Simulation summary

Compound; Space group; Theory; Optical dielectric constant (real part, 633 nm); Optical dielectric constant (imaginary part, 633 nm)
Sc₇Bi; Fm3̄m; r2SCAN meta-GGA; -3.9; 16
CrFeAl; I4mm; r2SCAN meta-GGA; 9.3; 26
YZn₃Mn₄O₁₂; Im3̄; r2SCAN+U; 6.6; 4.6
Rh₂AuAl₃; P4/mmm; r2SCAN meta-GGA; -8.0; 9.3
SmIr2Si2; P4/nmm; r2SCAN meta-GGA; -1.7; 16
BaZn₂GaGe; I4mm; r2SCAN meta-GGA; 5.4; 17
Ag₅HgSbO₆; P3̄1c; r2SCAN meta-GGA; 7.4; 2.7
PtAu5; Cmmm; r2SCAN meta-GGA; -11; 13
Nb₁₄IrGa; Cmmm; r2SCAN meta-GGA; -9.5; 26
TiRhPdZn; F4̄3m; r2SCAN meta-GGA; 4.1; 19
LaIr₂Al₃; P6/mmm; r2SCAN meta-GGA; -4.4; 11
Ni₈Si₂Sb; C2/m; r2SCAN meta-GGA; -1.7; 18
TiIr₂Al₈; Immm; r2SCAN meta-GGA; 6.6; 20
Mg₂RhPt; P4/mmm; r2SCAN meta-GGA; -10; 17
Ti₄Ni₂As₃; Amm2; r2SCAN meta-GGA; 2.4; 19
Fe₃Pt; Cmcm; r2SCAN meta-GGA; -5.8; 18
Sc₃Mg₂Pd₂; C2/m; r2SCAN meta-GGA; -4.3; 16
V₆Mo₅Rh; Immm; r2SCAN meta-GGA; -6.5; 31
Zr₃RuCu₂; P3̄m1; r2SCAN meta-GGA; -5.0; 18
Ba₂Nb₅O₉; P4/mmm; r2SCAN meta-GGA; 3.5; 8.2
CmAs; Fm3̄m; r2SCAN+rVV10; 8.7; 9.8
SrAuGa; P6₃/mmc; r2SCAN meta-GGA; -9.9; 12
Sr₄YTi₃O₁₂; Im3̄m; r2SCAN meta-GGA; 4.2; 0.19
ZrNbCu2Sn4; P4mm; r2SCAN meta-GGA; 6.5; 27
Ta2NbP; Cmcm; r2SCAN meta-GGA; 1.5; 24
Sr₂InBi₄; P4̄m2; r2SCAN+rVV10; 5.5; 5.8
Zr₂NbSn; P4/mmm; r2SCAN meta-GGA; 6.5; 22
Ba₂Ni₄CuSi₄; C2/m; r2SCAN meta-GGA; -2.2; 12
BaAuZn2Ga; Imm2; r2SCAN meta-GGA; -14; 17
LaMg5Cu2; Immm; r2SCAN meta-GGA; -16; 15
ordered Ba₀.₅Ca₀.₅Ag₅; Pmmm; r2SCAN meta-GGA; -13; 7.1
Ca2PdZn3Ga4; P-4m2; r2SCAN meta-GGA; -17; 14